{"formula": "GeSbTeS glass (atomic ratio Ge:Sb:Te:S = 30:22:34.6:13.4)", "xc": "HSE", "remark": "a learned potential made the glass", "calculated electronic band gap ignoring tail states [eV]": 1.34}
{"formula": "amorphous As24Ga12Ge11.5Te29.9S22.6", "xc": "HSE", "remark": "a learned potential made the glass", "calculated electronic band gap ignoring tail states [eV]": 1.68}
{"formula": "amorphous Si18Se53.3Te28.7", "xc": "HSE", "remark": "a learned potential made the glass", "calculated electronic band gap ignoring tail states [eV]": 1.92}
{"formula": "GeAsSeS glass (atomic ratio Ge:As:Se:S = 24:24:7.8:44.2)", "xc": "HSE", "remark": "a learned potential made the glass", "calculated electronic band gap ignoring tail states [eV]": 2.39}